Calculated properties

When NNb₃P₃Ta in Pm, No. 6 is calculated with DFT (r2SCAN), the density of states within about 0.4 eV of the Fermi level is 0.218 states/eV per atom and the energy of mixing from TaNb3N4 and TaNb3P4 in the Pmm2 structure is 180.8 meV/atom.

We ran EAM (force field) on the (100) TaTi surface in Cmmm, No. 65 (4.9 Å film) and found that its surface energy is 1.92 J/m2.

When Sc2MgZnAl2O8 in Imm2 is calculated with rigid-ion Morse (force field), the volume is 10.7 Å³/atom.

When a Sb substitutional on Se (site 3 of 5) in a sheet of SSe₅Sn₃ (1 in 15) is calculated with hybrid DFT (HSE06) (remark: doubtful), the electron affinity is 5.55 eV.

When the (101̄0) Br₃CsZr surface in P6₃/mmc, No. 194 (20.7 Å film) is calculated with DFT (PBEsol), the surface energy is 0.10 J/m2.

When the neutral Sn vacancy in Ge₇Sn in P4̄3m, No. 215 (32-atom cell, Ge-rich) is calculated with DFT (PBE), the formation energy is 2.51 eV.

We ran MACE-MPA-0+D3(BJ) (machine-learned potential) on MgHg2ZnS4 in Pmm2 and found that its bulk modulus is 61 GPa.

We ran DFT (PBEsol) on the (001) InS₂Se₂Ta surface in P2₁/c, No. 14 (12.7 Å film) and found that its electron affinity is 5.57 eV.

We ran DFT (PBE) on a Sb substitutional on Sn (site 2 of 4) in Ge₅SiSn₄ in Imm2, No. 44 (25% Sb) and found that its density of states within about 0.4 eV of the Fermi level is 0.262 states/eV per atom.

Measurements on Al0.2Ga0.8As (alloy, F-43m) find a band gap of 1.76 eV (film, low temperature, -400 mV bias, photocurrent onset). When AlAs₅Ga₄ in Cm, No. 8 is calculated with HSE06@PBE, the calculated smallest direct gap is 1.661 eV.

When an isolated sheet of BiSSb₃SeTe₄ is calculated with DFT (PBEsol), the mean distance to the nearest neighbour is 2.938 Å, the height between the outermost atoms is 7.025 Å, the lattice constant a is 4.158 Å, the lattice constant b is 7.220 Å, the mean distance from Se to its 6 nearest neighbours is 2.981 Å and the mean distance from S to its 6 nearest neighbours is 2.941 Å.

We ran DFT (PBE) on Na₂NbO₆Ta in R3, No. 146 and found that its mean electron effective mass is 2.83 m_e.

When MnP-type GeNi is calculated with DFT (PBE), the density of states within about 0.2 eV of the Fermi level is 0.287 states/eV per atom.

When the neutral Al vacancy (site 3 of 4) in Al₂InN₃ in P3m1, No. 156 (36-atom cell) is calculated with DFT (PBEsol), the mean outward shift of the defect site's first shell of neighbours is 0.396 Å and the largest shift of a host atom is 0.432 Å.

When K substituting for Ba in BaSrZrGeO6 in F-43m (1 in 4) is calculated with WC (remark: doubtful: it includes the strain energy of another functional's geometry), the substitution energy is 4.43 eV.

We ran DFT (PBE) on C₃NbTa₂ in I4/mmm, No. 139 and found that its volume is 11.2 Å³/atom.

We ran DFT (PBE) on Hf₃O₈Zr in P4̄2m, No. 111 and found that its formation energy is -3.42 eV/atom.

When the neutral Si vacancy in Ge₂N₄Si in Cc, No. 9 (28-atom cell) is calculated with DFT (PBE), the net spin moment of the cell is 4 μB.

We ran vdW-DF2 on the (001) bcc Cr surface (7.0 Å film) (remark: doubtful) and found that its net magnetic moment is 0.75 μB/atom.

Experiment gives LiNbO3 (R3c) a bulk modulus of 112 GPa. We ran DFT (PBEsol) on ilmenite-type LiNbO₃ and found that its bulk modulus is 88 GPa.

We ran r²SCAN+D3(BJ)-ATM on a Sn substitutional on vanadium in Na₃O₄V in I4̄2m, No. 121 (1 in 4) and found that its substitution energy is 7.26 eV.

We ran PET-OMat-S (machine-learned potential) on B₂Fe₃Ni in Fmm2, No. 42 and found that its volume is 9.0 Å³/atom.

When a Bi substitutional on W in NbSe₄W in P6̄m2, No. 187 (1 in 4) is calculated with DFT (r2SCAN), the density of states within about 0.4 eV of the Fermi level is 0.492 states/eV per atom.

We ran DFT (PBEsol) on LiSc in P4/nmm and found that its density of states within about 0.2 eV of the Fermi level is 1.241 states/eV per atom.

When the (010) AsPS₄Sb₄ surface in Cm, No. 8 (5.9 Å film) is calculated with DFT (PBEsol), the surface energy is 0.60 J/m2.

When the (010) IrSi₂Ti surface in Pmc2₁, No. 26 (9.3 Å film) is calculated with DFT (LDA) (remark: doubtful: it includes the strain energy of another functional's geometry), the surface energy is 1.97 J/m2.

When an isolated sheet of BiI₆Sb in P312, No. 149 (1 layer) is calculated with DFT (LDA), the calculated smallest direct gap is 2.397 eV.

We ran PET-OMat-S (machine-learned potential) on AsCs₃I₉Sb in P3m1, No. 156 and found that its volume is 47.9 Å³/atom.

When the (101̄0) α-Li₃N surface (9.4 Å film) is calculated with DFT (PBEsol), the ionization energy is 2.86 eV.

We ran PBEsol+D3 on In₄S₂SeTe in P3m1, No. 156 (remark: doubtful: it includes the strain energy of another functional's geometry) and found that its energy of mixing from In2SeS and In2TeS in the P3m1 structure is 4.445 meV/atom.

We ran PET-OMAD-S (machine-learned potential) on AlAs₄Ga₂In₂Sb in Cm, No. 8 and found that its volume is 26.0 Å³/atom.

When Sc substituting for Sr in SrCd2As2 in P-3m1 (under +1.2% of biaxial strain in the (0001) plane (on the ordered crystal's own axes), 1 in 6) is calculated with DFT (PBEsol), the lattice constant a is 4.495 Å, the lattice constant c is 7.103 Å, the mean distance from the doped site to its 6 nearest neighbours is 2.941 Å and the change in volume per atom is -2.343 %.